compound & symmetry & system & method & remark & result \\
\hline
Nb$_3$GaC$_2$ & #194 & silicon atom occupying a gallium lattice site (Si$_{\mathrm{Ga}}$), substituted fraction x = 1/8 & HSE & - & mean density of states in a window of roughly ±0.4 eV centred on E$_F$ 0.215 states/eV per atom \\
TaRuP & Pnma & - & GGA-PBEsol & - & mean density of states in a window of roughly ±0.4 eV centred on E$_F$ 0.348 states/eV per atom \\
LaInAl & #157 & silver atom occupying an indium lattice site (Ag$_{\mathrm{In}}$), substituted fraction x = 1/9 & r2SCAN+SOC & - & mean density of states in a window of roughly ±0.4 eV centred on E$_F$ 0.559 states/eV per atom \\
Ru2B3 & P63/mmc & Ni substituting for Ru, 1 in 16 & HSE & - & mean density of states in a window of roughly ±0.4 eV centred on E$_F$ 0.170 states/eV per atom \\
TiCoSi & #189 & - & r²SCAN & - & mean density of states in a window of roughly ±0.4 eV centred on E$_F$ 0.631 states/eV per atom \\
Au$_3$InBi$_2$ & #12 & zinc atom occupying an indium lattice site (Zn$_{\mathrm{In}}$), substituted fraction x = 1/6 & GGA-PBEsol & doubtful & mean density of states in a window of roughly ±0.4 eV centred on E$_F$ 0.331 states/eV per atom \\
Zr6MnIn2 & P-62m & - & r²SCAN & - & mean density of states in a window of roughly ±0.4 eV centred on E$_F$ 1.012 states/eV per atom \\
Co$_3$Sn$_2$Se$_2$ & #166 & - & HSE12 & - & mean density of states in a window of roughly ±0.4 eV centred on E$_F$ 0.188 states/eV per atom; spin polarization near the Fermi level 62.91 %; largest local magnetic moment (spin contribution) 1.976 Bohr magnetons \\
Sn$_2$Si$_5$C$_6$Ge & #160 & - & DFT-LDA & - & mean density of states in a window of roughly ±0.4 eV centred on E$_F$ 0.095 states/eV per atom \\
Ru$_6$IrAg & #123 & neutral silver vacancy (V$_{\mathrm{Ag}}$), 32-atom host supercell & AM05 & - & mean density of states in a window of roughly ±0.4 eV centred on E$_F$ 1.275 states/eV per atom \\
Ta$_3$GeN & #63 & neutral tantalum vacancy (V$_{\mathrm{Ta}}$) (17-fold site), 30-atom host supercell & HSE & - & mean density of states in a window of roughly ±0.4 eV centred on E$_F$ 0.358 states/eV per atom \\
ZrPtSe$_2$Te$_2$ & #156 & neutral zirconium antisite on the platinum site (Zr$_{\mathrm{Pt}}$) (next to 3 Se and 3 Te), 36-atom host supercell & r²SCAN & - & mean density of states in a window of roughly ±0.4 eV centred on E$_F$ 0.326 states/eV per atom \\
Nb$_8$FeS$_9$ & #160 & closely spaced impurity pair & r²SCAN & - & mean density of states in a window of roughly ±0.4 eV centred on E$_F$ 0.563 states/eV per atom; spin polarization near the Fermi level -12.73 %; M$_{tot}$ per cell 5.397 Bohr magnetons; largest local magnetic moment (spin contribution) 3.163 Bohr magnetons \\
Hf$_2$Cu$_2$Ga & #127 & lithium atom occupying a gallium lattice site (Li$_{\mathrm{Ga}}$), substituted fraction x = 1/6 & r2SCAN+SOC & - & mean density of states in a window of roughly ±0.4 eV centred on E$_F$ 0.598 states/eV per atom \\
LaAuAs & #194 & silver atom occupying a gold lattice site (Ag$_{\mathrm{Au}}$), substituted fraction x = 1/8 & HSE & - & mean density of states in a window of roughly ±0.4 eV centred on E$_F$ 0.528 states/eV per atom \\
V$_3$MnGa$_2$C$_2$ & #156 & - & vdW-DF-cx & - & mean density of states in a window of roughly ±0.4 eV centred on E$_F$ 0.605 states/eV per atom; spin polarization near the Fermi level 4.96 %; largest local magnetic moment (spin contribution) 2.192 Bohr magnetons \\